Calculated properties

## ScTi3N4 (Pm-3m)
SevenNet-0 (machine-learned potential) results
maximum phonon frequency at Γ (simulation cell): 496.9 cm-1
enthalpy of mixing ΔH_mix from the Fm-3m end members ScN and TiN: 14.82 meV atom⁻¹

## NaLi3F4 (Pm-3m)
r2SCAN results
maximum phonon frequency at Γ (simulation cell): 490.4 cm-1
enthalpy of mixing ΔH_mix from the Fm-3m end members LiF and NaF: 73.75 meV atom⁻¹

## rock-salt SrSe
PBE results
maximum phonon frequency at Γ (simulation cell): 140.0 cm-1

## 2H Cu3Al martensite
PET-MAD-S 1.6 (machine-learned potential) results
maximum phonon frequency at Γ (simulation cell): 312.1 cm-1

## thenardite (Na2SO4)
r2SCAN results
maximum phonon frequency at Γ (simulation cell): 1150 cm-1

## Al2Ga2Sb3Bi (Pmm2)
PBE+D3(BJ) results
maximum phonon frequency at Γ (simulation cell): 328.7 cm-1

## tetragonal SrZrO3 (I4/mcm)
PBEsol results
maximum phonon frequency at Γ (simulation cell): 798.2 cm-1

## SnPb3SeS3 (Pm-3m)
LDA results
maximum phonon frequency at Γ (simulation cell): 127.2 cm-1

## ordered In0.25Ga0.75Te (I-42m)
MACE-MPA-0 (machine-learned potential) results
maximum phonon frequency at Γ (simulation cell): 197.5 cm-1

## lanthanum aluminum oxide (LaAlO3) (Imma)
PBEsol results
maximum phonon frequency at Γ (simulation cell): 752.0 cm-1

## yttrium scandium aluminum nitride (YSc2Al2N5) (C2/m)
SevenNet-0 (machine-learned potential) results
maximum phonon frequency at Γ (simulation cell): 617.4 cm-1

## CuAu-ordered GaAs0.5Sb0.5
PBE results
maximum phonon frequency at Γ (simulation cell): 228.7 cm-1

## CuAu-I Ga0.5Al0.5As
LDA results
maximum phonon frequency at Γ (simulation cell): 376.3 cm-1

## cadmium telluride (CdTe)
PBEsol results
maximum phonon frequency at Γ (simulation cell): 147.5 cm-1

## Al3InN4 (Pm-3m)
PBE+D3 results
maximum phonon frequency at Γ (simulation cell): 750.7 cm-1
enthalpy of mixing ΔH_mix from the Fm-3m end members AlN and InN: 293.1 meV atom⁻¹

## WSeS, 2D form
PBE results
maximum phonon frequency at Γ (simulation cell): 402.8 cm-1